Simulation summary

Within r2SCAN+D3(BJ), Al1 In1 N5 Sc2 Y1 (space group No. 8) is found to have a mean clamped-ion dielectric constant of 7.886 and a long-wavelength index of refraction (isotropic average) of 2.808.

Cd1 Mg2 Se2 Te2 Zn1 (space group No. 25) was studied in DFT (PBEsol) (remark: doubtful), where its mean clamped-ion dielectric constant equals 6.647 and its long-wavelength index of refraction (isotropic average) equals 2.578.

Within r2SCAN meta-GGA, BaSrScNbO6 (space group Cm) (+1% biaxial strain in the (001) plane, other dimensions held) is found to have a mean clamped-ion dielectric constant of 4.630 and a long-wavelength index of refraction (isotropic average) of 2.152.

Within r2SCAN meta-GGA, cubic MgZrF6 is found to have a mean clamped-ion dielectric constant of 1.956, a long-wavelength index of refraction (isotropic average) of 1.399 and a refractive index difference n_e − n_o of 0.000.

Within DFT (PBEsol), N1 O1 V1 (space group No. 14) (remark: doubtful) is found to have a mean clamped-ion dielectric constant of 19.72 and a long-wavelength index of refraction (isotropic average) of 4.441.

Al4 Ga1 P5 (space group No. 82) (+0.5% biaxial strain in the (110) plane) was studied in r2SCAN+D3(BJ), where its mean clamped-ion dielectric constant equals 7.714 and its long-wavelength index of refraction (isotropic average) equals 2.777.

Cs2CaI4 (space group I4/mmm) was studied in DFT-LDA, where its mean clamped-ion dielectric constant equals 3.185, its long-wavelength index of refraction (isotropic average) equals 1.785 and its refractive index difference n_e − n_o equals -0.013.

Within DFT (PBEsol), Br5 Hf1 I1 Rb2 (space group No. 107) (+1.5% shear strain between [110] and [001]) is found to have a mean clamped-ion dielectric constant of 3.669 and a long-wavelength index of refraction (isotropic average) of 1.915.

Br4 Na2 Pb1 (space group No. 65) was studied in DFT-LDA, where its mean clamped-ion dielectric constant equals 3.649 and its long-wavelength index of refraction (isotropic average) equals 1.910.

Sc2GaAlN4 (space group P4/mmm) was studied in DFT (PBEsol) (remark: doubtful), where its mean clamped-ion dielectric constant equals 11.63 and its long-wavelength index of refraction (isotropic average) equals 3.410.

Within HLE16, MgZn2Se3 (space group P3m1) is found to have a mean clamped-ion dielectric constant of 4.596 and a long-wavelength index of refraction (isotropic average) of 2.144.

Within r2SCAN meta-GGA, Cs1 F7 Sc2 (space group No. 65) is found to have a mean clamped-ion dielectric constant of 2.448 and a long-wavelength index of refraction (isotropic average) of 1.565.